1. hydroxylated α-cristobalite SiO2(101) (4.9 OH/nm², single silanols), etch step H(g) → H (on the site's own Si), with the surface's Si-C parted (the first reaction of H• near the Si-O back bond of (*CH2)2(*O)SiF; CH2 in place of two of the site's O neighbours), 1.63 nm² surface cell: transition-state theory on rev-vdW-DF2//r²SCAN+rVV10 (remark: r2SCAN+rVV10 missed its lab check on barriers; another bond may react more easily; semilocal DFT tends to lower or remove radicals' barriers) decadic logarithm of the barrier-crossing frequency per vacant site in s⁻¹ from the gas at 1 Torr and 25 °C -4.5, decadic logarithm of the barrier-crossing frequency per vacant site in s⁻¹ from the gas at 1 Torr and 250 °C -0.6, decadic logarithm of the barrier-crossing frequency per vacant site in s⁻¹ from the gas at 1 Torr and 600 °C 1.5, log10 k (k in s⁻¹, reaction from the adsorbed state, 25 °C) 0.4